[LAK on r2SCAN geometries] amorphous Ga-Zn oxide (Ga:Zn = 5:1), H on metal at interstitial H (charge -1) (remark: such values missed their lab check, which had only other elements; a learned potential made the glass; some sites include a lasting rearrangement of the glass; most sites probably have a lower form): ²H C_Q magnitude (mean of 32 sites) = 0.077 MHz, ²H nuclear quadrupole coupling constant C_Q (absolute value, minimum over 32 sites) = 0.040 MHz, ²H quadrupole coupling e²qQ/h (C_Q), largest magnitude among 32 sites = 0.129 MHz, site-to-site variation in the absolute ²H quadrupole coupling constant C_Q (1σ, 32 sites) = 0.019 MHz, size of the quadrupole coupling C_Q of ²H, mean over the 9 sites where it's bonded to 1 Ga = 0.079 MHz, size of the quadrupole coupling C_Q of ²H, mean over the 9 sites where it's bonded to 2 Ga = 0.084 MHz
[HSE06 on r2SCAN geometries] a-InGaZnO (In:Ga:Zn = 1:1:2), H on metal at an O vacancy holding two H (charge +2) (remark: such values missed their lab check, which had only other elements; a learned potential made the glass; some sites include a lasting rearrangement of the glass): ²H C_Q magnitude (mean of 8 sites) = 0.049 MHz, ²H nuclear quadrupole coupling constant C_Q (absolute value, minimum over 8 sites) = 0.034 MHz, ²H quadrupole coupling e²qQ/h (C_Q), largest magnitude among 8 sites = 0.066 MHz, site-to-site variation in the absolute ²H quadrupole coupling constant C_Q (1σ, 8 sites) = 0.012 MHz
[HSE06 on r2SCAN geometries] amorphous In-Zn oxide (In:Zn = 1:5), H on metal at interstitial H (charge -1) (remark: such values missed their lab check, which had only other elements; a learned potential made the glass; some sites aren't minima in HSE06; some sites include a lasting rearrangement of the glass; most sites probably have a lower form): size of the quadrupole coupling C_Q of ²H, mean over the 6 sites where it's bonded to 3 Zn = 0.057 MHz
[LAK on r2SCAN geometries] amorphous In-Ga-Zn oxide (In:Ga:Zn = 2:1:2), H on metal at an O vacancy holding two H (charge 0) (remark: such values missed their lab check, which had only other elements; a learned potential made the glass; some sites include a lasting rearrangement of the glass): ²H C_Q magnitude (mean of 14 sites) = 0.062 MHz, ²H nuclear quadrupole coupling constant C_Q (absolute value, minimum over 14 sites) = 0.028 MHz, ²H quadrupole coupling e²qQ/h (C_Q), largest magnitude among 14 sites = 0.090 MHz, site-to-site variation in the absolute ²H quadrupole coupling constant C_Q (1σ, 14 sites) = 0.016 MHz
[r²SCAN] a-InGaZnO (In:Ga:Zn = 3:1:1), hydroxyl's H at interstitial H (charge +1) (remark: such values missed their lab check, which had only other elements; a learned potential made the glass; some sites aren't minima in HSE06; some sites include a lasting rearrangement of the glass): ²H C_Q magnitude (mean of 32 sites) = 0.243 MHz, ²H nuclear quadrupole coupling constant C_Q (absolute value, minimum over 32 sites) = 0.141 MHz, ²H quadrupole coupling e²qQ/h (C_Q), largest magnitude among 32 sites = 0.302 MHz, site-to-site variation in the absolute ²H quadrupole coupling constant C_Q (1σ, 32 sites) = 0.040 MHz, average absolute value of C_Q(²H) across the 5 O–H sites whose O has 2 In and 1 Zn bonded neighbors = 0.262 MHz, ²H NQCC magnitude abs(C_Q), averaged over the 13 sites where its O is bonded to 3 In = 0.239 MHz
[HSE06 on r2SCAN geometries] InGaZnO4 quenched into the amorphous state at 3 K ps⁻¹, H on metal at an O vacancy holding one H (charge -1; with two electrons trapped on metals) (remark: such values missed their lab check, which had only other elements; a learned potential made the glass; some sites may ionize in a larger cell; some sites include a lasting rearrangement of the glass; most sites are probably less stable than at charge +1): ²H C_Q magnitude (mean of 29 sites) = 0.063 MHz, ²H nuclear quadrupole coupling constant C_Q (absolute value, minimum over 29 sites) = 0.031 MHz, ²H quadrupole coupling e²qQ/h (C_Q), largest magnitude among 29 sites = 0.105 MHz, site-to-site variation in the absolute ²H quadrupole coupling constant C_Q (1σ, 29 sites) = 0.017 MHz, size of the quadrupole coupling C_Q of ²H, mean over the 4 sites where it's bonded to 1 Ga = 0.086 MHz, average absolute quadrupolar coupling constant C_Q of H-2, 5 sites bonded to 1 Ga and 1 Zn = 0.077 MHz
[LAK on r2SCAN geometries] amorphous Ga-Zn oxide (Ga:Zn = 2:1), H on metal at an O vacancy holding one H (charge +1) (remark: such values missed their lab check, which had only other elements; a learned potential made the glass; some sites include a lasting rearrangement of the glass): average absolute quadrupolar coupling constant C_Q of H-2, 11 sites bonded to 1 Ga and 1 Zn = 0.077 MHz